HSE06 run on LaCoSb2 in P4/nmm finished: average DOS within approximately ±0.2 eV of the Fermi level = 0.294 states/eV per atom, spin polarization around the Fermi energy = -9.13 %, largest atomic spin magnetic moment = 2.013 Bohr magnetons
HSE06 run on ordered CdGe0.5Si0.5As2 in I-4, 3 GPa finished: change in cell volume = -4.130 %
MACE-MPA-0 (machine-learned potential) run on Rb2I2BrCl in Cm, 1 + 1 superlattice finished: average volume per atom = 47 Å³/atom
PBEsol run on W2Ru5Ag in Amm2 finished: ρ(300 K) = 31 uOhm cm
r²SCAN run on RuIrGa2 in P4/mmm finished: average DOS within approximately ±0.2 eV of the Fermi level = 0.324 states/eV per atom
HSE06 run on ordered Cd0.25Hg0.25Zn0.5Se in P3m1, 4 GPa finished: average volume per atom = 25 Å³/atom
PBEsol run on Mo3As in Pm-3n, with the lattice vectors of Nb3As finished: ρ(300 K) = 45 uOhm cm
PBEsol run on ordered Rb0.5Li0.5F in Cmcm finished: lowest q = 0 optical phonon frequency ν_opt (minus sign if imaginary) = 77.00 cm-1, relative permittivity εr (electronic contribution, averaged over directions) = 2.140, n∞ (orientational average) = 1.463
PBEsol run on Au2SnGeBr6 in R-3 (remark: without LO-TO splitting) finished: highest Γ-point phonon frequency = 166 cm-1
PBEsol run on MgZn4SeTe4 in R3m finished: calculated electronic band gap = 0.8 eV
PBEsol run on V3Ag4 in P6/mmm finished: average volume per atom = 15 Å³/atom
MACE-MPA-0 (machine-learned potential) run on Mg2SnZn2Te5 in Imm2 finished: E_form = -0.5 eV/atom
PBEsol run on CdGaSbS in R3m, (11-20)-plane biaxial strain: -1.6% finished: ΔE vs. the undeformed cell = 5.548 meV per atom, average in-plane stress (tensile positive) = -1.745 GPa
MACE-MPA-0 (machine-learned potential) run on WMnNiAl in F-43m finished: compression modulus = 188 GPa
r²SCAN+rVV10 run on iron orthotantalate in I-4m2, (001)-plane biaxial strain: -1.2% finished: magnetic moment per atom = 0.0 Bohr magnetons per atom
r²SCAN run on ordered La3NSe1.5S0.5 in C2 finished: mean distance d_avg of the 6 nearest atoms from the N site = 2.729 angstrom